Computed values

[TASK on r2SCAN geometries] gallium nitride (GaN) in F4̄3m, #216, shifted antiphase boundary (APB) on the (110) plane, with a periodicity of 30 Å (remark: not checked against measurements; a shift away from the gap comes only from the repetition): calculated bandgap narrowing = 0.143 eV, VBM shift relative to the perfect crystal = 0.154 eV, conduction band offset relative to the perfect crystal (positive upward) = 0.011 eV
[TASK on r2SCAN geometries] aluminum phosphide (AlP) in F4̄3m, #216, extrinsic-type stacking fault on the (111) plane, with a periodicity of 51 Å (remark: not checked against measurements; a shift away from the gap comes only from the repetition): calculated bandgap narrowing = -0.016 eV, VBM shift relative to the perfect crystal = 0.021 eV, conduction band offset relative to the perfect crystal (positive upward) = 0.038 eV
[r2SCAN meta-GGA] indium arsenide (InAs) in F4̄3m, #216, coherent twin boundary with (111) as the twin plane, rotational twin, 3% compressive strain normal to the plane, including the work against the corresponding constant stress, periodic images 34 Å apart (remark: not checked against measurements; a shift away from the gap comes only from the repetition): calculated bandgap narrowing = 0.011 eV, VBM shift relative to the perfect crystal = 0.015 eV, conduction band offset relative to the perfect crystal (positive upward) = 0.004 eV
[r2SCAN meta-GGA] silicon carbide (SiC) in F4̄3m, #216, coherent twin boundary with (111) as the twin plane, rotational twin, ε_xx = ε_yy = +2% (x, y in the twin plane), one twin every 35 Å (remark: not checked against measurements; a shift away from the gap comes only from the repetition; not converged with the faults' spacing): calculated bandgap narrowing = -0.060 eV, VBM shift relative to the perfect crystal = 0.002 eV, conduction band offset relative to the perfect crystal (positive upward) = 0.062 eV
[r2SCAN meta-GGA] silicon (Si) in Fd3̄m, #227, intrinsic stacking fault (ISF) on (111), ε_∥ = −2% (biaxial, in-plane, tension positive), repeat distance 44 Å (remark: not checked against measurements; a shift away from the gap comes only from the repetition): calculated bandgap narrowing = 0.016 eV, VBM shift relative to the perfect crystal = 0.062 eV, conduction band offset relative to the perfect crystal (positive upward) = 0.046 eV
[TASK on r2SCAN geometries] ZnTe in F-43m, coherent twin boundary on (111), a rotation twin, under 3% tensile strain along the plane's normal, counting the work against that constant stress, repeated every 36 Å (remark: not checked against measurements; a shift away from the gap comes only from the repetition): calculated bandgap narrowing = -0.001 eV, VBM shift relative to the perfect crystal = 0.004 eV, conduction band offset relative to the perfect crystal (positive upward) = 0.005 eV
[TASK on r2SCAN geometries] gallium arsenide (GaAs) in P6₃mc, #186, (112̄0) prismatic stacking fault, 1/2[11̄01] shift, periodic faults 30 Å apart (remark: not checked against measurements; a shift away from the gap comes only from the repetition): calculated bandgap narrowing = 0.037 eV, VBM shift relative to the perfect crystal = 0.044 eV, conduction band offset relative to the perfect crystal (positive upward) = 0.006 eV
[r2SCAN meta-GGA] gallium phosphide (GaP) in P6₃mc, #186, (0001) intrinsic stacking fault with ...ABABCBCB... stacking, with a periodicity of 48 Å (remark: not checked against measurements; a shift away from the gap comes only from the repetition): calculated bandgap narrowing = -0.014 eV, VBM shift relative to the perfect crystal = -0.005 eV, conduction band offset relative to the perfect crystal (positive upward) = 0.009 eV